DFT results

Silver on the platinum site (next to 4 Mg and 8 Pt) in MgPt3 (Cmmm, #65) (8.33% Ag) was studied in BEEF-vdW, where its D(E) averaged from about 0.4 eV below to about 0.4 eV above E_F equals 0.612 states/eV per atom.